Crystal; Space group; Theory; Remark; Result; experiment
NaB2F7; C2; PBE; -; calculated least direct gap 8.08 eV; -
LiTlZn2Te4; I-42m; an optimally tuned hybrid (PBE-based); -; "tuned share of exact exchange at short range 28.8 %; spread of the Wannier function that it's tuned on 7.89 Å²"; -
YNb2Mo2N5; R-3m; PBE; -; "density 8.07 g/cm³; energy above competing phases 129 meV/atom; cohesive energy 6.55 eV/atom; states at Fermi level 0.44 per eV per atom"; -
Sr2FeO3Br; P4/nmm; r2SCAN+U; -; "density 4.95 g/cm³; energy above competing phases -22 meV/atom"; -
cubic double perovskite Ba2MgWO6; -; r2SCAN; -; magnetic moment 0.00 μB per atom; -
LuAl3Se6; P-31m; r2SCAN+rVV10; -; "density 4.78 g/cm³; energy above competing phases 33 meV/atom; cohesive energy 4.44 eV/atom"; -
ordered Mg0.5Cd0.5Se0.25S0.75; P-4m2; HSE06; -; calculated least direct gap 2.65 eV; -
LuPb3; Pmma; r2SCAN; -; calculated band gap 0.00 eV; -
LuZn2PS2; P6_3mc; r2SCAN+rVV10; -; calculated band gap 1.46 eV; -
K5InSn3; P2_1/m; r2SCAN; -; formation energy -0.29 eV per atom; -
EuNiSi; I4_1md; r2SCAN; -; "shear modulus 38 GPa; Young's modulus 98 GPa"; -
BiCdO2Cl; P2_1/m; r2SCAN; -; bulk modulus 51 GPa; -
Be6B2O9; P2_1; r2SCAN; -; "density 3.10 g/cm³; cohesive energy 6.40 eV/atom"; -
FeS3; Im-3; PBE; -; calculated band gap 0.00 eV; -
CaBiF7; Cmcm; r2SCAN; -; "energy to give off F2 1.48 eV per molecule; mass that the first step gives off as F2 9.9 %"; -
Cs2SnGeCl6; Fm-3m; r2SCAN, harmonic; -; "lowest optical phonon at Γ (negative if imaginary) by r2SCAN -122 cm⁻¹; highest phonon at Γ without the LO shift by r2SCAN 246 cm⁻¹; lowest phonon among the waves that double the cell (negative if imaginary) by r2SCAN -117 cm⁻¹; most imaginary phonon (negative, or 0 if there is none) by r2SCAN -122 cm⁻¹; top of the phonon spectrum by r2SCAN 249 cm⁻¹"; -
IrF6; Im-3m; PBE; -; formation energy -1.50 eV per atom; formation enthalpy -580 kJ/mol (cubic)
CdZn4Te5; R3m; r2SCAN; -; magnetic moment 0.00 μB per atom; -
BaGaSn; P3m1; r2SCAN+rVV10; -; "density 5.74 g/cm³; energy above competing phases 10 meV/atom; cohesive energy 3.59 eV/atom; states at Fermi level 0.43 per eV per atom"; -
Cs2Zn3Al3P6; R32; r2SCAN; -; volume 22.6 Å³ per atom; -
Mg3WN4; I-42m; HSE06; -; calculated band gap 4.13 eV; -
EuZr(BO3)2; P-31c; r2SCAN; the magnetic order is undecided; magnetic moment 0.70 μB per atom; -
Ti6Ni7; R-3m; r2SCAN; -; "density 6.87 g/cm³; energy above competing phases 50 meV/atom; cohesive energy 5.03 eV/atom; states at Fermi level 0.88 per eV per atom"; -
NaMnO2; I-42d; r2SCAN+U; -; density 3.79 g/cm³; NaMnO2 (β, Pmmn): density 4.2 g/cm³